Computed values

- Ag4Sc in I4/m, no. 87, (110)-oriented surface, d_slab = 4.6 Å: r2SCAN+SOC (remark: doubtful) density of states within about 0.2 eV of the Fermi level 0.518 states/eV per atom
- Sc4Ge2O in I4/mmm, no. 139: DFT (PBEsol) density of states within about 0.2 eV of the Fermi level 1.048 states/eV per atom, shear modulus (Hill average) 53.22 GPa, Young's modulus (Hill average) 136.4 GPa, elastic constant C11 205.8 GPa, elastic constant C12 56.34 GPa, elastic constant C13 66.43 GPa
- TiWZr2Te8 in C2/m, no. 12, 2D slab, 2-layer-thick film: MS-B86bl density of states within about 0.2 eV of the Fermi level 0.580 states/eV per atom
- MoV3 in Immm, no. 71: r2SCAN+rVV10 density of states within about 0.2 eV of the Fermi level 1.235 states/eV per atom, mean Fermi velocity 3.466 10⁵ m/s
- Sr4Sn2Bi5 in P2/m, (001) surface, 9.9 Å film: DFT (r2SCAN) density of states within about 0.2 eV of the Fermi level 0.579 states/eV per atom
- In3CuAu2Y2Ca in Amm2, no. 38, (110)-oriented surface, d_slab = 3.6 Å: DFT (PBEsol) density of states within about 0.2 eV of the Fermi level 0.790 states/eV per atom
- CdPdLa in P-62m, no. 189: vdW-DF-cx density of states within about 0.2 eV of the Fermi level 0.684 states/eV per atom
- Al4RhIr2Ti in R-3m, no. 166, (11-20)-oriented surface, d_slab = 10.7 Å: hybrid DFT (HSE06) (remark: not the ground state) density of states within about 0.2 eV of the Fermi level 0.266 states/eV per atom, spin polarisation near the Fermi level -1.33 %, largest spin moment on one atom 1.264 μB
- Fe2Y3B2N3 in I4/mmm, no. 139, (100)-oriented surface, d_slab = 5.1 Å: hybrid DFT (HSE06) density of states within about 0.2 eV of the Fermi level 0.182 states/eV per atom, spin polarisation near the Fermi level 17.23 %, largest spin moment on one atom 2.785 μB
- SrRu2Ge2 in I4/mmm, (100) surface, 8.6 Å film: DFT (PBEsol) density of states within about 0.2 eV of the Fermi level 0.604 states/eV per atom
- AgTiZr, thin film exposing the (101) face, ~10 Å thick, outermost Ag replaced by Au: hybrid DFT (HSE06) density of states within about 0.2 eV of the Fermi level 0.531 states/eV per atom, spin polarisation near the Fermi level 5.89 %, largest spin moment on one atom 1.115 μB
- Ru3V, thin film exposing the (111) face, ~9 Å thick, outermost Ru replaced by Zn: hybrid DFT (HSE06) density of states within about 0.2 eV of the Fermi level 0.477 states/eV per atom
- RuTi2B2 in P4/mbm, no. 127, (100)-oriented surface, d_slab = 5.8 Å: DFT (PBEsol) density of states within about 0.2 eV of the Fermi level 0.870 states/eV per atom
- Pd2Pt3Fe4 in C2/m, no. 12, (001)-oriented surface, d_slab = 23.0 Å: r2SCAN+rVV10 density of states within about 0.2 eV of the Fermi level 0.665 states/eV per atom, spin polarisation near the Fermi level -60.37 %, largest spin moment on one atom 3.480 μB
- Pt2Si3 in P63/mmc, no. 194, (10-10)-oriented surface, d_slab = 13.5 Å: DFT (PBEsol) density of states within about 0.2 eV of the Fermi level 0.411 states/eV per atom
- Sr2CaMg3, (110) film, about 9 Å thick (on the ordered crystal's own axes), with Ba for the outermost Ca: HISS+SOC density of states within about 0.2 eV of the Fermi level 0.893 states/eV per atom